Simulation summary

Crystal  Space group  System  Functional  Remark  Minimum vertical separation between the two lowest conduction bands near the CBM (HSE06, up to 5 eV) [eV]
Sc2Ba2O5  Pbam  -  HSE06 hybrid DFT  -  0.06
Nb2CaO6  P21/c  -  HSE06 hybrid DFT  -  0.01
CaB2C6  Fmm2  -  HSE06 hybrid DFT  -  0.41
scheelite-type VSmO4  -  -  HSE06 hybrid DFT  without spin-orbit coupling  0.00
GaY3O6  Cmc21  -  HSE06 hybrid DFT  -  0.93
CaAl4O7  C2/c  -  HSE06 hybrid DFT  -  2.49
AlGeTe3  P-31m  carriers: electrons  HSE06 hybrid DFT  -  0.03
Zn3Sr2O5  Immm  -  HSE06 hybrid DFT  -  2.56
AlGa3N4  Cm  -  HSE06 hybrid DFT  -  1.90
double perovskite WMgBa2O6  Fm-3m  -  HSE06 hybrid DFT  -  0.67
LuGaO3  P63cm  -  HSE06 hybrid DFT  -  1.11
SnTi2O6  P42/mnm  -  HSE06 hybrid DFT  -  0.46